First-principles data

Q: What does rev-vdW-DF2 give for MoH(CO)/Mo(110)?
A: The Mo-H bond length within the adsorbate is 1.93 Å.